We ran RPA@r2SCAN on cobalt mononitride (CoN) in F4̄3m and found that its formation energy is 0.3 eV per atom. When RbKBa2P2 in P-4m2 (1 + 1 superlattice) is calculated with hybrid DFT (HSE06), the formation energy is -0.7 eV per atom. When Au1 Cd2 In2 Rh1 in P4mm (periodic 1/1 multilayer) is calculated with PET-MAD-S 1.6 (machine-learned potential), the formation energy is -0.2 eV per atom. When Nb2Fe3Pt3 in Pmmm is calculated with DFT-PBEsol, the lattice constant a is 3.831 Å, the lattice constant b is 3.848 Å, the lattice constant c is 7.448 Å, the density is 14.19 g/cm³, the mean distance to the nearest neighbour is 2.619 Å and the mean distance from Nb to its 12 nearest neighbours is 2.690 Å. We ran rSCAN on Ir1 Pb1 Sn1 in P4/nmm (periodic 1/1 multilayer) and found that its density of states within about 0.4 eV of the Fermi level is 0.410 states/eV per atom. When As1 P1 Rb2 Zn2 in P6̄m2 (periodic 1/1 multilayer) is calculated with DFT-PBEsol, the volume is 27 Å³ per atom. When a freestanding sheet of Ca1 Cl1 S1 Tl1 (parallel-stacked bilayer, Tl on top of Ca) is calculated with HSE12s (remark: doubtful), the ionization energy is 7.6 eV. We ran mTASK on C1 Zn2 in Fm3̄m (remark: doubtful: the gap is so narrow that the bands may be crossed or inverted) and found that its calculated band gap is 0.1 eV. We ran HISS+SOC on F2 S1 Sc2 Se1 in P2₁/m (periodic 2/2 multilayer) and found that its electron effective mass is 0.43 electron masses. When Al2 Ca2 Ge1 Pd2 Si1 in Pm (periodic 2/2 multilayer) is calculated with DFT-PBEsol, the formation energy is -0.6 eV per atom. When Ag2 Al1 Ga1 S4 in I4̄ (periodic 1/1 multilayer) is calculated with hybrid DFT (HSE06), the density is 4.252 g/cm³, the lattice constant a is 5.752 Å and the mean distance from Al to its 4 nearest neighbours is 2.260 Å. We ran SevenNet-0 (machine-learned potential) on Ca1 Mg1 O2 S2 Zn2 in P3m1 (periodic 1/1 multilayer) and found that its formation energy is -1.7 eV per atom.